## Cs2KInBr4 [I4/mmm, #139]
r²SCAN-L results
remark: doubtful: the cell and its end members may not have kept one structure
energy of mixing from K3InBr4 and Cs3InBr4 in the I4/mmm structure: 25.83 meV/atom